Simulation summary

Si, Sb–Au complex (Sb_Si–Au_Si), charge +1, spin 1/2, about Cs symmetry, nucleus: Si with 4 Si at 2.35 to 2.36 Å, 3.77 Å from the atom with the most spin, mean of 2 alike; r2SCAN on HSE06 geometries (remark: the ground state is unsure); net spin on the atom (in its Voronoi cell) 0.032 electrons
HfZrO4 [Pc], W on Hf's site next to a vacancy of Hf, polar orthorhombic phase, Hf and Zr in alternate (001) planes, charge -1, spin 1/2, about C1 symmetry, nucleus: Zr with 7 O at 2.03 to 2.30 Å, 4.17 Å from the atom with the most spin; r2SCAN on HSE06 geometries (remark: this charge is never the stable one); quadrupole coupling eQVzz/h of ⁹¹Zr 22.3 MHz; net spin on the atom (in its Voronoi cell) 0.007 electrons
O dangling bond (backed by two Hf) near the interface of amorphous HfO2 on monolayer WS2, 1.5 Å into the amorphous HfO2 from interface 2, total charge 0, reaction: O-H → bare O + H on a nearby anion; HISS + transition-state theory with a kT/h prefactor (remark: one path at one site in one model; not checked against measurements); log10 of the zero-point-corrected forward rate per second (at 125 °C) 7.4; log10 of the zero-point-corrected forward rate per second (at 400 °C) 9.9
bare Ge(001)-2×1 surface, reaction Si2Cl6(g) → Si2Cl5* + Cl* (dissociative adsorption; the two halves go to facing atoms of two dimer rows) at whichever two nearby dimer atoms give the lowest path (bare Ge and bare Ge), 2.56 nm² slab cell; RPBE//r2SCAN+rVV10 (remark: not checked against measurements); adsorption energy before reaction (negative if bound) 0.75 eV; reaction energy (from the separated reactants to the product) -0.29 eV; reaction energy (from the separated reactants to the product, at the best site found) -0.60 eV
In-Ga-O in the amorphous phase (In:Ga at. ratio 1:2), O atom (bonded to 2 In and 1 Ga; 2.78 Å from the defect) at interstitial H (charge +1; as a hydroxyl; nearest metals Ga at 2.4 Å, In at 2.8 Å, Ga at 2.8 Å, In at 3.0 Å and Ga at 3.1 Å); r2SCAN (remark: not checked against measurements; a learned potential made the glass; without the cell's charged background, about 0.2 eV higher per unit of positive charge; with the core hole its sign may differ); initial-state O 1s binding-energy shift (relative to its element's mean in the defect-free film) -0.33 eV; initial-state O 1s binding-energy shift (relative to the same atom without the defect) 0.28 eV
isolated Cr adatom at the B-type step (triangular microfacet) on Hf(0001); PBEsol; energy at the step's foot relative to the terrace -0.674 eV
lone O2 molecule on free-standing 2D 1H-MoS2 with one S vacancy in the top plane and one in the bottom plane, as close as possible, physically adsorbed; RPBE-D3(0) on r2SCAN+rVV10 geometries (remark: the molecule can also react with the sheet); net spin moment 2 μB
(110) surface of RuAl with 4.0 terrace F per nm², etch step *RuF2 + *F → RuF3(g) (the Ru is an adatom, and takes F from the terrace), lateral cell area of 1.00 nm²; RPBE//r2SCAN+rVV10 (remark: not checked against measurements; a higher saddle may lie on the way; a structure isn't fully relaxed; its electronic state is in doubt; r2SCAN+rVV10's magnetism here may be an artefact; the open-shell product is less sure); overall barrier (largest rise from any state to a later one, desorption included) 3.74 eV